Simulation summary

According to r²SCAN+rVV10, the (21-34) face of rhombohedral potassium bismuth telluride KBiTe2 [R-3m] has a surface energy of 0.38 J/m².
According to r2SCAN meta-GGA, the (110) face of monoclinic Cs-Mg-Bi compound Cs4MgBi2 [P21/c] (remark: perhaps lowered by a distortion) has a surface energy of 0.18 J/m².
At the r2SCAN meta-GGA level, monoclinic gallium aluminum oxide GaAlO3 [Cc] (remark: without LO-TO splitting) shows a highest zone-center phonon frequency of 973 cm⁻¹.
At the r2SCAN meta-GGA level, tetragonal tin oxide Sn13O24 [P42/m] shows a density of 6.73 g/cm³, an energy above competing phases of 17 meV/atom and a cohesive energy of 4.79 eV/atom.
According to DD-r²SCANH with spin-orbit coupling, cubic HfOS [P213] has an excess of the least direct gap over the band gap by DD-r2SCANH of 0.81 eV.
At the r2SCAN meta-GGA level, orthorhombic ordered Ga0.5Al0.5P [Pna21] shows a formation energy of -0.62 eV per atom.
At the r²SCAN's bands fitted to HSE06's (with spin-orbit coupling) level, monoclinic Cd2P3SbSn2 [C2] shows a band gap of the bands used, in HSE06 with spin-orbit coupling of 0.79 eV.
According to Boltzmann equation in PET-OMat, on a structure that the potential relaxed and DFT didn't, monoclinic F6O8SnV6 [C2/m] (temperature: 300) has a share of the lattice thermal conductivity that is tunnelling between modes at 300 K by the Boltzmann equation in a learned potential of 5.12 %, a share of the heat-carrying phonons' scattering that is by four-phonon collisions at 300 K by the Boltzmann equation in a learned potential of 4.6 %, a free path beyond which half of the heat is carried at 300 K by the Boltzmann equation in a learned potential of 19.7 nm, a lattice thermal conductivity along a at 300 K by the Boltzmann equation in a learned potential of 4.12 W/(m K), a lattice thermal conductivity along b at 300 K by the Boltzmann equation in a learned potential of 17.32 W/(m K) and a lattice thermal conductivity along c at 300 K by the Boltzmann equation in a learned potential of 4.25 W/(m K).